{"compound": "O6Pb2TiZr", "space_group": "Pmm2", "method": "hybrid DFT (HSE06)", "theoretical E_gap [eV]": 3.68}
{"compound": "GaIn3Se4", "space_group": "P3m1", "system": "+1% uniaxial strain along [0001]", "method": "PBE+D3", "theoretical E_gap [eV]": 0.41}
{"compound": "SnGe5N8", "space_group": "R-3m", "method": "HSE06@PBE", "theoretical E_gap [eV]": 2.55}
{"compound": "HfN8Nb7", "space_group": "Cmmm", "method": "DFT (PBEsol)", "theoretical E_gap [eV]": 0.00}
{"compound": "GaLaO4Sr", "space_group": "I4mm", "method": "GW (G₀W₀@PBE)", "theoretical E_gap [eV]": 5.23}
{"compound": "NbScSi2", "space_group": "Pmn2_1", "system": "-2.4% biaxial strain in the (010) plane", "method": "DFT (PBEsol)", "theoretical E_gap [eV]": 0.00}
{"compound": "hexagonal La2O2S", "system": "+2.4% biaxial strain in the (11-20) plane", "method": "HSE06@PBE", "theoretical E_gap [eV]": 4.09}
{"compound": "hexagonal CrSi2", "method": "DFT (r2SCAN)", "theoretical E_gap [eV]": 0.57, "experimental value": "band gap = 0.34 eV (300 K, bulk sample)"}
{"compound": "Ag9AuGeIn", "space_group": "Pm", "method": "vdW-DF-cx", "theoretical E_gap [eV]": 0.00}
{"compound": "HfO4Ti", "space_group": "P4/nbm", "system": "started as Pban", "method": "r2SCAN0", "theoretical E_gap [eV]": 5.85, "experimental value": "HfO4Ti (orthorhombic, Pbcn): optical gap = 3.42 eV (film, annealed, indirect allowed transition, XPS Hf:Ti 0.38:0.62, optical absorption)"}
{"compound": "3C-CSi", "space_group": "F-43m", "method": "hybrid DFT (HSE06)", "theoretical E_gap [eV]": 2.26, "experimental value": "band gap = 2.39 eV (3C, 298 K)"}
{"compound": "CdO2Sn", "space_group": "P4mm", "method": "DFT (r2SCAN)", "theoretical E_gap [eV]": 0.77}
{"compound": "N4Sn3", "space_group": "P31c", "method": "PBE0", "theoretical E_gap [eV]": 1.99, "experimental value": "N4Sn3 (γ, spinel, Fd-3m): band gap = 1.55 eV"}
{"compound": "Mg2GeSiN4", "space_group": "Pc", "method": "HSE06@PBE", "theoretical E_gap [eV]": 4.58}
{"compound": "β-quartz GeO2", "method": "PBE+D3(BJ)", "theoretical E_gap [eV]": 2.88, "experimental value": "GeO2 (amorphous): optical gap = 5.6 eV (absorption edge, fused glass)"}
{"compound": "B2 AgMg", "space_group": "Pm-3m", "system": "-1.5% biaxial strain in the (111) plane", "method": "DFT (PBE)", "theoretical E_gap [eV]": 0.00, "experimental value": "unstrained AgMg (Pm-3m): band gap = 0 eV (metallic, no gap)"}